Calculated properties

- In3Al5N8 [Cm], neutral In vacancy (site 3 of 3), 48-atom cell, from the pure elements: r²SCAN+D3(BJ) defect formation energy 6.20 eV
- Sc2IrCu [Fm-3m], neutral Sc-on-Ir antisite, 32-atom cell, from the pure elements: HSE06 (remark: doubtful: it includes the strain energy of another functional's geometry) defect formation energy 3.88 eV
- Cs2FeNiC6N6 [Fm-3m], neutral antisite N on the C sublattice, 32-atom supercell, referenced to the pure elements: PBEsol defect formation energy 0.58 eV
- RhPt5In2 [Pbam], neutral antisite Pt on the Rh sublattice, 32-atom supercell, referenced to the pure elements: WC (remark: doubtful: it includes the strain energy of another functional's geometry) defect formation energy -0.32 eV